Formula & Space group & Functional & Remark & Mixing energy relative to Ca$_{2}$LaYGa$_{4}$Si$_{4}$ and Ca$_{2}$LaYGa$_{4}$Ge$_{4}$ in the C2/m structure [meV per atom] \\
\hline
monoclinic Ca$_{2}$LaYGa$_{4}$Si$_{3}$Ge & Cm & r2SCAN+SOC & doubtful: it includes the strain energy of another functional's geometry & 2.402 \\